{"compound": "D022 InPd₃", "system": "at a pressure of 5 GPa", "method": "PET-OMat-S (machine-learned potential)", "V/N [Å³/atom]": 16}